Calculated properties

When MgSi₂₃ (Pm-3n, #223) is calculated with r²SCAN, the cell volume per atom is 22.1 A^3/atom.
We ran r2SCAN+rVV10 on AgCuHgSiS₄ (Pc, #7) and found that its elastic shear modulus is 21 GPa and its tensile modulus is 58 GPa.
We ran G0W0 with the Bethe-Salpeter equation (from r2SCAN) on Bi2W2O9 (Pbcn) and found that its lowest direct excitonic transition energy from G₀W₀ and the Bethe–Salpeter equation is 3.63 eV and its binding energy of the lowest-lying singlet exciton with one-shot GW energies is 0.329 eV.
We ran r2SCAN+rVV10 on Hf₂NbTe₂ (I4/mmm, #139) and found that its elastic shear modulus is 38 GPa and its tensile modulus is 95 GPa.
When La3ZnSn2 (Pnma) is calculated with r2SCAN+rVV10, harmonic, the single-axis r.m.s. atomic displacement √⟨u²⟩ of Zn at T = 298 K (r2SCAN meta-GGA) is 0.116 Å.
When the (01-15) surface of Sc3Rh4Hg (R-3m) is calculated with r²SCAN, the surface energy γ is 1.79 J/m^2.
We ran r²SCAN on Ca₃IrO₆ (R-3, #148) and found that its cell volume per atom is 13.8 A^3/atom.
When Sn₈Te₇Se (R3m, #160) is calculated with Boltzmann equation in r2SCAN+rVV10 (remark: without scattering by electrons), the κL,max/κL,min at 300 K (r2SCAN, BTE) is 1.05, the smallest principal value of the lattice thermal conductivity tensor at 300 K from the Boltzmann transport equation with r²SCAN is 1.64 W/m-K and the r²SCAN+rVV10 κl,avg at T = 300 K is 1.69 W/m-K.
We ran r²SCAN on ThIr2Ge2 (P4/nmm) and found that its calculated band gap is 0.00 eV.
When K₂LiCuF₆ (Fm-3m, #225) is calculated with r2SCAN+U, the cell volume per atom is 12.3 A^3/atom.
We ran TASK on LiCuO (I4/mmm) and found that its calculated Eg^dir − Eg (TASK) is 0.47 eV.
When InSiSb (Imm2, #44) is calculated with r2SCAN+rVV10, the ΔHf is 0.02 eV per atom.
When an YAu(010) slab (Cmcm, #63) is calculated with r²SCAN, the work function φ is 3.35 eV.
When the (010) surface of Y5Ga2O2 (Imma) is calculated with r²SCAN, the surface energy γ is 1.01 J/m^2.
When α-V2O5 (Pmmn) is calculated with r2SCAN+rVV10, the magnetic moment per atom is 0.00 μ_B/atom.
When Ti3P-type Ta₃Si is calculated with r²SCAN, the cell volume per atom is 16.8 A^3/atom.